Simulation summary

Within HSE06, Cu_Ge in monoclinic indium digermanate (1 out of 6) is found to have a substitutional energy of 7.3 eV. Ni7As2Te (I4/mmm) was studied in r²SCAN, where its density of states within about 0.4 eV of the Fermi energy equals 0.699 states/eV per atom. Within PBEsol, Ba2SnGeO6 (No. 4) is found to have a direction-averaged hole mass m_h (harmonic mean) of 3.924 m_0 and a formation energy referenced to the P212121 phases of BaGeO3 and BaSnO3 of 11.71 meV/atom. Ca2Au3Al4Si2 (calcium gold aluminum silicide) (No. 65) was studied in PBEsol, where its formation energy from the elements equals -0.6 eV per atom. the Yb-Pd compound YbPd3 (No. 221) was studied in r²SCAN, where its density equals 12.06 g cm⁻³. Pd substituting for Ni in Y2PtNiC (P4/mmm) (1 in 6) was studied in r²SCAN, where its substitutional energy equals 0.3 eV. Within PBEsol, Hf_Cu in hexagonal beta-CuCNS (1 out of 8) is found to have a net spin magnetisation per cell of 2.998 μ_B and a maximum site-projected spin moment of 0.483 μ_B. RuNbO4 (ruthenium niobium oxide) (No. 113) was studied in MACE-MPA-0 (machine-learned potential) (remark: without LO-TO splitting), where its ω_max(Γ) equals 726 cm-1.